Computed values

Within r²SCAN ΔSCF on r²SCAN+rVV10 geometries, a surface Ga atom (bonded to 3 O, and to O of the adsorbate; 1.2 Å below the adsorbate-free surface's top heavy atom) beside intact adsorbed AlMe2(OiPr) on amorphous InGaZnO4 surface with OH at an areal density of 6.9 nm⁻² (adsorbate coverage of 0.86 per nm²) (remark: its lab check passed, but had no case like this; one small patch, and a learned potential made the glass; the surface is metastable, as it has a lower form; a bond of the surface opens) is found to have a gallium 2p3/2 core-electron binding energy shift (ΔCEBE) from the same level in the substrate of 0.62 eV, an initial-state contribution to the Ga 2p3/2 core-level shift relative to the substrate peak of 0.25 eV and a core-hole screening contribution to the Ga 2p3/2 BE shift relative to the substrate signal of 0.37 eV.

A Si atom (bonded to N and 3 C; one of 2 alike) of intact adsorbed SiMe3(NHSiMe3) on hydroxyl-covered monoclinic ZrO2(-111) with a bridging OH density of 4.5 × 10¹⁴ cm⁻² (adsorbate coverage of 0.75 per nm²) was studied in HSE06 ΔSCF on r²SCAN+rVV10 geometries (remark: its lab check passed, but had no case like this; a bond of the surface opens), where its Si 2p3/2 BE (vs. E_vac of the adsorbate-free surface, one-point calibration to experiment) equals 105.64 eV.

amorphous In-Ga-Zn-O (In:Ga:Zn = 2:3:1) was studied in DFT-HSE06 (remark: a learned potential made the glass), where its relative contribution of In orbitals to the top valence state equals 2 %, its relative contribution of Ga orbitals to the top valence state equals 2 %, its relative contribution of Zn orbitals to the top valence state equals 7 % and its relative contribution of O orbitals to the top valence state equals 89 %.

Within r²SCAN-D4//ωB97X-D3(BJ), the gas-phase dissociative ionization e⁻ + WCl4Br → WCl3Br⁺ + Cl + 2 e⁻ (remark: not checked against measurements) is found to have a thermochemical reaction threshold ΔE(0 K) of 10.78 eV.

Within r²SCAN+rVV10 with PBEsol's Born charges and ε∞, rutile TiO2 ((100) film at -1% biaxial strain, space group Pnnm, the ideal rutile cell's axes, single domain at 0 K and fixed strain) (remark: this method missed its lab check; undoped rutile TiO2 comes out much too soft) is found to have a large-signal ε_r (E ⊥ film plane, ±1 MV/cm) of 198, an out-of-plane polarization change ΔP_⊥ under an applied field of 1 MV/cm of 17.47 μC/cm² and an out-of-plane W_st at 1 MV/cm of 8.02 J/cm³.

Within r²SCAN+rVV10//rev-vdW-DF2, an adlayer of (CH3)3CN on the Si-terminated (10-12) surface of NbSi2 (1.53 nm² surface supercell) (remark: not checked against measurements) is found to have an average formation energy ΔE_form per adsorbed species at 0.7 adsorbates/nm², with gaseous CH4, NH3 and H2 as references of 1.87 eV, an average formation energy ΔE_form per adsorbed species at 1.3 adsorbates/nm², with gaseous CH4, NH3 and H2 as references of 1.90 eV, an average formation energy ΔE_form per adsorbed species at 2.0 adsorbates/nm², with gaseous CH4, NH3 and H2 as references of 1.91 eV, an average formation energy ΔE_form per adsorbed species at 2.6 adsorbates/nm², with gaseous CH4, NH3 and H2 as references of 2.02 eV, an average formation energy ΔE_form per adsorbed species at 3.3 adsorbates/nm², with gaseous CH4, NH3 and H2 as references of 2.23 eV and an average formation energy ΔE_form per adsorbed species at 3.9 adsorbates/nm², with gaseous CH4, NH3 and H2 as references of 2.46 eV.

A vacancy of Si in beta-Si3N4 in P63/m (in its lowest form at each charge) was studied in DD-r²SCAN (remark: not checked against measurements), where its defect relaxation volume for q = 0 equals -1.5 Å^3.

Within HSE06 ΔSCF on r²SCAN+rVV10 geometries, an S atom (in ClOS; bonded to O and Cl, and to O of the surface; accepting an H bond from O) of reacted SOCl2 (split into ClO2S (with O from the slab, on Hf) and Cl (on Hf)) on amorphous HfO2 surface with OH at an areal density of 6.7 nm⁻² (adsorbate coverage of 0.84 per nm²) (remark: its lab check passed, but had no case like this; one small patch, and a learned potential made the glass; other products may be lower; less sure, as electrons probably drifted into a level that the hole pulls down) is found to have a S 2p3/2 BE (vs. E_vac of the adsorbate-free surface, one-point calibration to experiment) of 171.79 eV.